Simulation summary

hydroxyl-covered β-Ga2O3(010) (5.8 bridging and 5.8 terminal OH/nm²) after OH-to-F ligand exchange at 11.6 sites/nm², periodic surface cell, 1.37 nm² in area
functional: r2SCAN+rVV10
remark: a rebuilt layer, which a real surface needn't reach
change in the vacuum level from the unmodified surface, with potentials aligned deep in the slab: 2.73 eV

polar orthorhombic (Pca21) Hf0.5Zr0.5O2, (001)-oriented film at +3% epitaxial strain, biaxial, one Hf16Zr16O64 special quasirandom structure, uniform switching through the Pbcm phase, oxygen ions passing through the cation planes
functional: PBEsol
remark: the same calculation in r2SCAN+rVV10 missed its lab check; real films switch at far lower fields
intrinsic switching field from the maximum slope of the energy path, forward: 14.8 MV/cm
E_c,int from the path's maximum slope, backward direction: 14.9 MV/cm

amorphous Ta2O5 network, reaction Ta-O + H2O → Ta-OH + H-O of one molecule with one Ta-O bond, a single typical 2.07 Å bond between the attacked Ta (bound to 6 O) and the leaving O (bound to 3 Ta, angles to the bond 106° and 106°)
functional: PBE0-D3(BJ) on r2SCAN+rVV10 geometries
remark: a learned potential made the glass; the attacked bond doesn't fully break
calculated gamma-point energy gap of the simulation cell at the TS geometry: 5.41 eV
calculated cell bandgap at the Γ point after the reaction: 5.49 eV

alpha-Al2O3 (R-3c), C on O's site next to N on O's site, charge +1, spin 1, about C1 symmetry, nucleus: Al with 4 O at 1.75 to 2.18 Å, 1 N at 1.90 Å and 1 C at 2.02 Å, 2.02 Å from the atom with the most spin
functional: DD-PBE0 on HSE06 geometries
remark: the ground state is unsure; the isotropic part lacks core polarization
a_iso(²⁷Al): -23.3 MHz
²⁷Al anisotropic hyperfine constant b (A∥ = a + 2b): 4.09 MHz

hydroxylated (001) face of monoclinic-phase HfO2 with bridge-bonded OH at an areal density of 7.6 nm⁻², band of the Hf-Cl stretch of Cl bonded to two Hf (mixed with the skeletal bend at Hf bonded to Cl and six O; one mode per cell) at the reacting site after the step O-H* + HfCl4 → O-HfCl3* + HCl, computational cell 1.1 nm² in area
functional: r2SCAN+rVV10
remark: the product may have lower forms; less sure, as it couples to atoms that were held
band composition (share of the assigned motion): 62 %

amorphous In-Ga-Zn oxide (In:Ga:Zn = 2:1:1), O atom (bonded to 1 In and 2 Ga at 1.82 to 2.20 Å), defect-free, quenched sample 4
functional: HSE06 on r2SCAN geometries
remark: such values missed their lab check; a learned potential made the glass; the sign means little, as η is near 1
C_Q(¹⁷O): 4.81 MHz

initially unmodified, bare monoclinic ZrO2(-111) in which 5.3 O per square nanometre have each given way to 2 F, periodic surface cell, 1.33 nm² in area
functional: RPBE//r2SCAN+rVV10
change in the vacuum level from the unmodified surface, with potentials aligned deep in the slab: 1.78 eV

interstitial H2O (molecular or as 2 OH) in a-In-Ga-Zn-O with In:Ga:Zn = 1:3:2, at a site beside a void where it rests at charge 0 as two hydroxyls, with O bonded to Zn at 1.94 Å, In at 2.14 Å, Zn at 2.39 Å, and O bonded to Zn at 2.04 Å, In at 2.18 Å, In at 2.42 Å
functional: HSE06 (relaxed in HSE06)
remark: a learned potential made the glass; not checked against measurements, and a related check on crystals missed; one site in one model
energy of two hydroxyls relative to the intact molecule: -0.40 eV

TiBr4 on an a-SiO2 surface with an OH density of 4.1 nm⁻², 0.69 intact molecules per nm²
functional: r2SCAN+rVV10
remark: this method missed its lab check; one small patch, and a learned potential made the glass; the surface is metastable, as it has a lower form
binding energy to the surface (negative if bound): -0.71 eV

hafnium zirconium oxide (HfZrO4) (Pc), He interstitial defect, alloy with ordered site occupancies, in the most stable geometry found along its diffusion pathway
functional: PBEsol
remark: a rival form or path lies close; not checked against measurements
minimum principal component of the elastic dipole tensor for q = 0 (positive = expansive): 4.0 eV
intermediate eigenvalue of the elastic dipole tensor in charge state 0 (positive for lattice expansion): 5.8 eV
P_1 in the 0 charge state (elastic dipole principal values ordered P_1 ≥ P_2 ≥ P_3, positive for dilatation of the crystal): 7.2 eV

amorphous In-Zn oxide (In:Zn = 2:1), In atom (bonded to 6 O; 3.17 Å from the defect) at interstitial H (charge -1; as a hydroxyl; nearest metals Zn at 2.6 Å, In at 2.7 Å, In at 2.8 Å, Zn at 2.9 Å and In at 3.1 Å)
functional: r2SCAN
remark: such values missed their lab check, which had only other elements; a learned potential made the glass; it may ionize in a larger cell; metals trap two of the electrons, and in HSE06 such forms are almost never as stable as charge +1
¹¹⁵In C_Q: 201 MHz
asymmetry η_Q of the quadrupole coupling tensor: 0.70

Al (Fm-3m), unsupported 1.83-nm-thick nanosheet with (110) faces, made, thickness 13 ML, temperature 300 K, current direction [1-10], resolved by atomic-sphere weights
functional: r2SCAN
fraction of the ballistic conductance carried by layer 7 from the top: 7.4 %

zincite (ZnO), N substitutional on O, M_tot = 2 μ_B at q = +3, M_tot = 1 μ_B at q = +2
functional: HSE06
remark: one charge is never the lowest (negative U)
generalised configuration coordinate offset ΔQ between the +3 and +2 charge states: 3.57 amu^½ Å
ΔR_max between charge states +3 and +2: 0.21 Å

gas-phase dissociation SnMe3(OMe)⁻ → SnMe3⁻ + OCH3
functional: ωB97M-V//ωB97X-D3(BJ)
remark: not checked against measurements; the ion is at best metastable
0 K dissociation energy: 1.56 eV

BiSbTe3 (P2/m), La substitutional on Bi, atomically ordered alloy
functional: HSE06
remark: this method missed its lab check
only stable charge state: 0.00 e

a free-standing (101) film of 6 cation layers cut from tetragonal (P42/nmc) HfO2, indexed on a 3.6 × 3.6 × 5.2 Å cell, bare, doped with 1 Si for Hf per 45 Å² cell, dopants in the outermost cation layer
functional: r2SCAN+rVV10
remark: not checked against measurements; the doped film is only metastable
average effective coordination number of Si: 4.0
average nearest-neighbor bond length of Si: 1.644 Å
mean Bader charge q_B of silicon: 3.19 e
change in bond vectors far from the dopant atoms (mean): 0.03 Å

gas-phase dissociation GaCl2(NHtBu)⁺ → GaCl(NHtBu)⁺ + Cl
functional: ωB97M-V//ωB97X-D3(BJ)
remark: not checked against measurements; the ion is at best metastable
0 K dissociation energy: 2.58 eV

NH2NH* → NH2* + NH* on Ir(211)
functional: RPBE//rev-vdW-DF2
remark: not checked against measurements
reaction energy relative to isolated adsorbed species, without coadsorbate interactions: -1.93 eV

reactant complex of the gas-phase oxidative addition MoCp(CO)(NO) + CH3OH → MoH(CH3O)Cp(CO)(NO), in the singlet electronic state
functional: ωB97M-V//ωB97X-D3(BJ) (ωB97X-V for some structures)
remark: not checked against measurements
ΔH(298 K) relative to separated reactants: -107.6 kJ/mol

a shorted capacitor of wurtzite ZnO (0001) between Ru(0001) electrodes, 8 cation planes thick, hcp Ru strained to fit the film, abrupt single-domain model
functional: r2SCAN+rVV10
remark: the same calculation in HSE06 missed its lab check; carriers spilled into the film in r2SCAN+rVV10, so barriers and fields reflect a pinned band edge, not the interface
conduction-band offset from the electrode Fermi level (P away from the interface): -0.75 eV
electron barrier height for polarization directed toward the interface: 0.32 eV
Φ_p (P pointing away from the interface): 1.93 eV
depth of the valence-band maximum below the electrode Fermi level (P toward the interface): 0.87 eV

amorphous In-Ga-O with In:Ga = 1:5, O atom (bonded to 1 In and 2 Ga at 1.83 to 2.23 Å), non-defective cell, melt-quench realization 2
functional: r2SCAN with semicore states
remark: such values missed their lab check; a learned potential made the glass
C_Q(¹⁷O): 4.70 MHz

amorphous form of InGaZnO4, Ga atom (bonded to 4 O; 3.85 Å from the defect) at an O vacancy holding two H (charge +2; as one H on metal and a hydroxyl; the missing O was bonded to 1 In, 1 Ga and 1 Zn; nearest metals Zn at 1.9 Å, Ga at 2.0 Å, In at 2.5 Å, Ga at 2.7 Å and Ga at 3.1 Å)
functional: r2SCAN
remark: not checked against measurements; a learned potential made the glass; without the cell's charged background, about 0.2 eV higher per unit of positive charge; with the core hole its sign may differ
initial-state chemical shift of the Ga 1s binding energy from its mean in the defect-free film: -0.11 eV
initial-state chemical shift of the Ga 1s XPS binding energy from the same atom's defect-free value: -0.17 eV

reaction Mo(EtCp)* → Mo(cyclo[C(CHCH3)CHCHCHCH])* + H* on Mo(110)
functional: r2SCAN+rVV10//rev-vdW-DF2
remark: the same calculation in rev-vdW-DF2 missed its lab check
E_TS − E_IS, with the adsorbed reactant as initial state: 0.28 eV

the gas-phase reaction HF + Si(NH2)3 → H + SiF(NH2)3, second reactant: a molecular model of a K centre, which is a threefold Si with an unpaired electron; surface modeled: silicon nitride
functional: ωB97X-D3(BJ)
length of the reacting H–F bond in the first reactant: 0.93 Å
Mayer bond index for the H-F bond that reacts in the first reactant: 0.97